Calculated properties

| compound | space group | functional | result |
|---|---|---|---|
| niocalite (Ca7NbSi4O17F) | - | r2SCAN meta-GGA | nearest neighbours (Si–O) 1.60 Å; nearest neighbours (Nb–O) 1.87 Å; nearest neighbours (Ca–O) 2.25 Å; nearest neighbours (Ca–F) 2.31 Å |
| sodium manganese palladium oxide Na2Mn2PdO6 | C2/m | r²SCAN+U | electron effective mass 2.70 electron masses |
| C9H16O4 | P-1 | r²SCAN+rVV10 | bulk over shear modulus 2.32; longitudinal sound speed 4.14 km/s; transverse sound speed 2.17 km/s; mean sound speed 2.42 km/s; Debye temperature 363 K; minimum lattice thermal conductivity 1.2 W/(m K) |
| barium titanium oxide Ba3Ti4O9 | C2 | HSE06 hybrid DFT | computed band gap 1.67 eV |